When interstitial He at the C core of the basal 90° Shockley partial in SiC [P63mc] (4H polytype, Burgers vector 1/3⟨1-100⟩, line along ⟨11-20⟩, glide plane (0001), core structure: glide set, with the double-period reconstruction, one defect per 12.3 Å of line) is calculated with HSE06 on r2SCAN geometries (remark: the same calculation in r2SCAN missed its lab check in Si), the defect–dislocation binding energy for q = 0, positive for attraction is 0.61 eV.
When Ga on Si's site at the perfect 60° dislocation in Si [Fd-3m] (Burgers vector 1/2⟨110⟩, line along ⟨110⟩, glide plane (111), core structure: glide set, with a 5/7 ring and its core atoms paired along the line, one defect per 15.4 Å of line) is calculated with HSE06 on r2SCAN geometries (remark: the same calculation in r2SCAN missed its lab check), the defect–dislocation binding energy for q = -1, positive for attraction is 0.66 eV.